SCAN+rVV10 gives In7GaSe4S4 in P3m1, #156 (at 2 GPa) an average electron effective mass of 0.16 m0.

PBEsol gives Sr4N2HBr in R-3m, #166 an average electron effective mass of 0.78 m0.